{"compound": "ZrNi12", "space_group": "I4/mmm", "method": "r2SCAN meta-GGA", "volume [Å³ per atom]": 11}